DFT results

At the PBE level, La₂PbS₄ (space group I4̄2d, tetragonal) (uniaxial strain ε = -3% along [110]) (remark: doubtful) shows an electron band mass of 0.54 m₀. According to PBE, a two-dimensional crystal of Sn₃Se₅S has an electron band mass of 0.34 m₀. At the PBE level, In₃P₂As (space group I4̄m2, tetragonal) shows an electron band mass of 0.03 m₀. According to PBE, In₅AlP₆ (space group P3m1, trigonal) has an electron band mass of 0.07 m₀. According to LDA, ordered W₀.₅Mo₀.₅S₂ (space group R3m, rhombohedral) (+2.4% (0001) biaxial strain) has an electron band mass of 0.61 m₀. At the MS2 level, GeSi₅C₅Sn (space group R3, rhombohedral) (+2% (0001) biaxial strain) shows an electron band mass of 0.36 m₀. At the r²SCAN level, Zr₃GeO₈ (space group Pmmm, orthorhombic) shows an electron band mass of 1.00 m₀. At the AM05 level, alpha-Li₃AlH₆ (uniaxial strain ε = +1% along [0001]) shows an electron band mass of 0.63 m₀.